[r2SCAN+rVV10] hydroxylated α-cristobalite SiO2(101) with 4.9 single silanols per nm², reaction O-H* + SiH2I2 → O-SiH2I* + HI (first ligand exchange), lateral cell area of 1.63 nm² (remark: this method missed its lab check on barriers): activation energy from the adsorbed state = 0.65 eV, energy of the transition state above the separated reactants = 0.16 eV, E_b,rev referenced to the adsorbed products = 0.79 eV, overall reaction barrier, maximum energy rise from any state to a subsequent state, including product desorption = 0.65 eV
[RPBE//r2SCAN+rVV10] H-Si(111) surface with each top Si atom singly terminated, etch step (*Si)SiI3 + HF(g) + H2O(g) → *SiH + H2O(g) + SiI3F(g) (HF breaking the last Si-Si back bond, with H2O as the proton's relay), 1.15 nm² slab model (remark: r2SCAN+rVV10 missed its lab check on barriers; the saddle covers only part of the step): activation energy from the adsorbed state = 1.97 eV, ΔE_TS vs. isolated reactants = 1.69 eV, reverse activation barrier with respect to the adsorbed final state = 3.07 eV